## ordered In0.5Ga1.5NAs [P3m1]
SCAN+rVV10 results
energy of formation: -0.2 eV per atom

## Hf4AuCu2Ga intermetallic [R-3m]
HSE06 results
calculated band gap: 0.0 eV